At the r2SCAN level, Cs4SrMg3F12 (space group R-3m) shows an electric field gradient V<sub>zz</sub> at Sr of 1.30 ×10²¹ V/m², a Sr-site field-gradient asymmetry parameter of 0.00, a magnitude of the Sr quadrupole coupling constant of 9.61 MHz and a highest pure quadrupole resonance frequency of strontium of 1.60 MHz.
According to r2SCAN, the Ti-Cu-Ag compound Ti<sub>8</sub>CuAg<sub>3</sub> (space group P4/mmm) has an electric field gradient V<sub>zz</sub> at Cu of -4.25 ×10²¹ V/m², a Cu-site field-gradient asymmetry parameter of 0.00, a magnitude of the Cu quadrupole coupling constant of 22.6 MHz and a highest pure quadrupole resonance frequency of copper of 11.3 MHz.
At the r2SCAN level, the La-Pd-Cu-Al compound La<sub>2</sub>PdCu<sub>6</sub>Al<sub>3</sub> (space group P2/m) shows an electric field gradient V<sub>zz</sub> at La of 4.48 ×10²¹ V/m², a La-site field-gradient asymmetry parameter of 0.11, a magnitude of the La quadrupole coupling constant of 22.3 MHz, a highest pure quadrupole resonance frequency of lanthanum of 4.77 MHz, an electric field gradient V<sub>zz</sub> at Pd of 8.42 ×10²¹ V/m² and a Pd-site field-gradient asymmetry parameter of 0.79.
According to r2SCAN, As<sub>2</sub>Hf<sub>6</sub>S (space group C2/m) has an electric field gradient V<sub>zz</sub> at As of -5.11 ×10²¹ V/m², an As-site field-gradient asymmetry parameter of 0.23, a magnitude of the As quadrupole coupling constant of 38.4 MHz, a highest pure quadrupole resonance frequency of arsenic of 19.4 MHz, an electric field gradient V<sub>zz</sub> at S of 1.35 ×10²¹ V/m² and a S-site field-gradient asymmetry parameter of 0.80.
At the r2SCAN level, Sc2PTe (space group R-3m) shows an electric field gradient V<sub>zz</sub> at Sc of 0.23 ×10²¹ V/m², a Sc-site field-gradient asymmetry parameter of 0.00, a magnitude of the Sc quadrupole coupling constant of 1.22 MHz, a highest pure quadrupole resonance frequency of scandium of 0.261 MHz, an electric field gradient V<sub>zz</sub> at P of 0.06 ×10²¹ V/m² and a P-site field-gradient asymmetry parameter of 0.00.
According to r2SCAN, lanthanum gallium silicide (La<sub>4</sub>GaSi<sub>3</sub>) (space group Pmm2) has an electric field gradient V<sub>zz</sub> at Ga of 3.97 ×10²¹ V/m², a Ga-site field-gradient asymmetry parameter of 0.93, a magnitude of the Ga quadrupole coupling constant of 16.4 MHz and a highest pure quadrupole resonance frequency of gallium of 9.33 MHz.
According to r2SCAN, the V-Pd-Cu compound VPd<sub>9</sub>Cu<sub>2</sub> (space group P4/mmm) has an electric field gradient V<sub>zz</sub> at V of -0.97 ×10²¹ V/m², a V-site field-gradient asymmetry parameter of 0.00, a magnitude of the V quadrupole coupling constant of 1.22 MHz, a highest pure quadrupole resonance frequency of vanadium of 0.262 MHz, an electric field gradient V<sub>zz</sub> at Cu of 0.27 ×10²¹ V/m² and a Cu-site field-gradient asymmetry parameter of 0.00.
According to r2SCAN, the Ca-Ir-In-Ga compound CaIrInGa (space group Cmc2<sub>1</sub>) has an electric field gradient V<sub>zz</sub> at Ca of -3.34 ×10²¹ V/m², a Ca-site field-gradient asymmetry parameter of 0.93, a magnitude of the Ca quadrupole coupling constant of 3.29 MHz, a highest pure quadrupole resonance frequency of calcium of 0.641 MHz, an electric field gradient V<sub>zz</sub> at In of 9.88 ×10²¹ V/m² and an In-site field-gradient asymmetry parameter of 0.11.
At the r2SCAN level, Ca2InAl (space group Amm2) shows an electric field gradient V<sub>zz</sub> at In of 13.0 ×10²¹ V/m², an In-site field-gradient asymmetry parameter of 0.09, a magnitude of the In quadrupole coupling constant of 243 MHz, a highest pure quadrupole resonance frequency of indium of 40.4 MHz, an electric field gradient V<sub>zz</sub> at Al of 2.20 ×10²¹ V/m² and an Al-site field-gradient asymmetry parameter of 0.23.
At the r²SCAN+rVV10 level, rubidium indium aluminum iodide (RbInAl<sub>2</sub>I<sub>8</sub>) (space group P-3) shows an electric field gradient V<sub>zz</sub> at Rb of 0.21 ×10²¹ V/m², a Rb-site field-gradient asymmetry parameter of 0.00, a magnitude of the Rb quadrupole coupling constant of 0.679 MHz, a highest pure quadrupole resonance frequency of rubidium of 0.340 MHz, an electric field gradient V<sub>zz</sub> at In of -1.94 ×10²¹ V/m² and an In-site field-gradient asymmetry parameter of 0.00.
At the r²SCAN+rVV10 level, C<sub>17</sub>H<sub>12</sub>Cl<sub>2</sub>N<sub>2</sub>O<sub>2</sub>Pb (space group P-1) shows an electric field gradient V<sub>zz</sub> at Pb of -19.0 ×10²¹ V/m² and a Pb-site field-gradient asymmetry parameter of 0.76.
At the r2SCAN level, double perovskite AlCa<sub>2</sub>NbO<sub>6</sub> shows an electric field gradient V<sub>zz</sub> at Ca of -2.02 ×10²¹ V/m², a Ca-site field-gradient asymmetry parameter of 0.59, a magnitude of the Ca quadrupole coupling constant of 1.99 MHz, a highest pure quadrupole resonance frequency of calcium of 0.411 MHz, an electric field gradient V<sub>zz</sub> at Al of -0.152 ×10²¹ V/m² and an Al-site field-gradient asymmetry parameter of 0.65.
According to r²SCAN+U+rVV10, thallium manganese indium bromide (Tl<sub>3</sub>MnIn<sub>3</sub>Br<sub>8</sub>) (space group R-3m) has an electric field gradient V<sub>zz</sub> at In of 2.72 ×10²¹ V/m², an In-site field-gradient asymmetry parameter of 0.37, a magnitude of the In quadrupole coupling constant of 50.7 MHz and a highest pure quadrupole resonance frequency of indium of 8.36 MHz.
According to r²SCAN+rVV10, La<sub>5</sub>OP<sub>4</sub> (space group I4) has an electric field gradient V<sub>zz</sub> at P of -0.46 ×10²¹ V/m², a P-site field-gradient asymmetry parameter of 0.98, an electric field gradient V<sub>zz</sub> at O of -1.86 ×10²¹ V/m², an O-site field-gradient asymmetry parameter of 0.00, a magnitude of the O quadrupole coupling constant of 1.15 MHz and a highest pure quadrupole resonance frequency of oxygen of 0.345 MHz.
At the r2SCAN level, the Ti-Nb-Ir compound Ti<sub>4</sub>NbIr (space group C2/m) shows an electric field gradient V<sub>zz</sub> at Nb of 5.78 ×10²¹ V/m², a Nb-site field-gradient asymmetry parameter of 0.88, a magnitude of the Nb quadrupole coupling constant of 44.8 MHz and a highest pure quadrupole resonance frequency of niobium of 6.97 MHz.
According to r²SCAN+rVV10, Cs2MnGaS4 (space group Fddd) has an electric field gradient V<sub>zz</sub> at Cs of 6.74 ×10²¹ V/m², a Cs-site field-gradient asymmetry parameter of 0.35, a magnitude of the Cs quadrupole coupling constant of 0.559 MHz, a highest pure quadrupole resonance frequency of cesium of 0.118 MHz, an electric field gradient V<sub>zz</sub> at Mn of -2.00 ×10²¹ V/m² and a Mn-site field-gradient asymmetry parameter of 0.22.
According to r2SCAN, gadolinium cobalt boride (GdCo<sub>4</sub>B) (space group P6/mmm) has an electric field gradient V<sub>zz</sub> at B of -0.46 ×10²¹ V/m², a B-site field-gradient asymmetry parameter of 0.50, a magnitude of the B quadrupole coupling constant of 0.451 MHz and a highest pure quadrupole resonance frequency of boron of 0.235 MHz.
At the r²SCAN+rVV10 level, NaTl4In3Br8 (space group R-3m) shows an electric field gradient V<sub>zz</sub> at Na of 0.031 ×10²¹ V/m², a Na-site field-gradient asymmetry parameter of 0.00, a magnitude of the Na quadrupole coupling constant of 0.077 MHz, a highest pure quadrupole resonance frequency of sodium of 0.039 MHz, an electric field gradient V<sub>zz</sub> at In of 0.75 ×10²¹ V/m² and an In-site field-gradient asymmetry parameter of 0.95.
At the r2SCAN level, the Ca-La-Sc compound CaLa<sub>14</sub>Sc (space group P4/mmm) shows an electric field gradient V<sub>zz</sub> at Ca of -0.41 ×10²¹ V/m², a Ca-site field-gradient asymmetry parameter of 0.00, a magnitude of the Ca quadrupole coupling constant of 0.405 MHz, a highest pure quadrupole resonance frequency of calcium of 0.087 MHz, an electric field gradient V<sub>zz</sub> at Sc of -0.68 ×10²¹ V/m² and a Sc-site field-gradient asymmetry parameter of 0.00.
At the r2SCAN level, MgRhGe (space group I4/mmm) shows an electric field gradient V<sub>zz</sub> at Ge of -4.24 ×10²¹ V/m², a Ge-site field-gradient asymmetry parameter of 0.00, a magnitude of the Ge quadrupole coupling constant of 20.1 MHz and a highest pure quadrupole resonance frequency of germanium of 3.35 MHz.
At the r2SCAN level, TmNi4Au (space group F-43m) shows an electric field gradient V<sub>zz</sub> at Tm of 0.00 ×10²¹ V/m², an electric field gradient V<sub>zz</sub> at Ni of 0.28 ×10²¹ V/m², a Ni-site field-gradient asymmetry parameter of 0.00, a magnitude of the Ni quadrupole coupling constant of 1.08 MHz, a highest pure quadrupole resonance frequency of nickel of 0.539 MHz and an electric field gradient V<sub>zz</sub> at Au of 0.00 ×10²¹ V/m².
At the r2SCAN level, the Y-Cu-Ag compound Y<sub>3</sub>Cu<sub>2</sub>Ag<sub>3</sub> (space group P-62m) shows an electric field gradient V<sub>zz</sub> at Y of 3.50 ×10²¹ V/m², an Y-site field-gradient asymmetry parameter of 0.51, an electric field gradient V<sub>zz</sub> at Cu of 3.80 ×10²¹ V/m², a Cu-site field-gradient asymmetry parameter of 0.00, a magnitude of the Cu quadrupole coupling constant of 20.2 MHz and a highest pure quadrupole resonance frequency of copper of 10.1 MHz.
At the r2SCAN level, the Co-Zn-Al compound Co<sub>3</sub>ZnAl<sub>4</sub> (space group P4/mmm) shows an electric field gradient V<sub>zz</sub> at Zn of -1.39 ×10²¹ V/m², a Zn-site field-gradient asymmetry parameter of 0.00, a magnitude of the Zn quadrupole coupling constant of 4.10 MHz and a highest pure quadrupole resonance frequency of zinc of 1.23 MHz.
At the r²SCAN+U+rVV10 level, cesium copper mercury bromide (Cs<sub>2</sub>CuHgBr<sub>6</sub>) (space group I4/mmm) shows an electric field gradient V<sub>zz</sub> at Cs of -0.78 ×10²¹ V/m², a Cs-site field-gradient asymmetry parameter of 0.00, a magnitude of the Cs quadrupole coupling constant of 0.064 MHz, a highest pure quadrupole resonance frequency of cesium of 0.014 MHz, an electric field gradient V<sub>zz</sub> at Cu of -6.95 ×10²¹ V/m² and a Cu-site field-gradient asymmetry parameter of 0.00.